Calculated properties

Calculations on polar orthorhombic (Pca21) HfO2 with Lu on 6.25% of the cation sites and compensating vacancies on 1.56% of the O sites ((001) film at 0% biaxial strain, one quasi-random Hf30Lu2O63 cell, uniform polarization reversal through the tetragonal structure) with HSE06 on r2SCAN+rVV10 geometries yield a calculated energy gap (at the transition state) of 5.50 eV.

Calculations on B and Y co-doped wurtzite AlN (4.17% and 4.17% of cation sites, respectively) (0 GPa, one Al44B2Y2N48 quasirandom supercell, lowest of the unconstrained ferroelectric switching paths found, 48 formula units) with HSE06 on r2SCAN+rVV10 geometries yield a calculated energy gap (at the transition state) of 4.85 eV.

With r2SCAN+rVV10, we obtain for an AP-stacked bilayer of GaSe-structured InTe with the AbbA CbbC stacking sequence (stacking order: bottom → top, anions: uppercase) (remark: not checked against measurements) a calculated energy gap of 1.40 eV.

With DFT-r2SCAN, we obtain for Li and Ti co-doped wurtzite GaN (8.33% and 16.7% of cation sites, respectively) (unstressed, disorder represented by a single Ga36Ti8Li4N48 quasirandom cell) (remark: the same calculation in HSE06 missed its lab check) a calculated energy gap (counting any defect levels) of 1.34 eV.

Calculations on non-polar orthorhombic (Pbcn) Hf0.5Zr0.5O2 with Mg on 3.12% of the cation sites and W on 3.12% of the cation sites (stress-free, one quasi-random Hf15Zr15MgWO64 cell) with HSE06 on r2SCAN+rVV10 geometries (remark: not checked against measurements) yield a calculated energy gap (counting any defect levels) of 4.43 eV.

With DFT-PBEsol, we obtain for the polar Pca2₁ phase of HfO2 with 6.25 cat.% La and 6.25 cat.% V (unstressed, disorder represented by a single Hf28La2V2O64 quasirandom cell) (remark: not checked against measurements) a calculated energy gap (counting any defect levels) of 1.78 eV.

With HSE06 on r2SCAN+rVV10 geometries, we obtain for wurtzite-type ZnO containing In at 12.5% of cation sites and charge-balancing cation vacancies at 6.25% of cation sites (0 GPa, one Zn39In6O48 quasirandom supercell, spatially uniform +P to −P switching through P6_3/mmc) a calculated energy gap (at the transition state) of 2.54 eV.

With HSE06 on r2SCAN+rVV10 geometries, we obtain for polar orthorhombic (space group No. 29) ZrO2 with Mg on 3.12% of cation sites, compensating V_O on 1.56% and uncompensated V_O on 3.12% of O sites (unstressed, disorder represented by a single Zr31MgO61 quasirandom cell) (remark: not checked against measurements) a calculated energy gap (counting any defect levels) of 2.22 eV.